Calculated properties

| Compound | Space group | Case | Method | Result |
|---|---|---|---|---|
| GaNi5P | P4/mmm, No. 123 | biaxial ε∥ = +2%, (100) plane | HSE06 | density of states within about 0.2 eV of the Fermi level 0.102 states/eV per atom; energy relative to the unstrained cell 7.815 meV/atom; mean in-plane stress, positive in tension 5.239 GPa |
| Ti2MoSe2Te4 | P3m1 | - | rev-vdW-DF2 | density of states within about 0.2 eV of the Fermi level 0.511 states/eV per atom |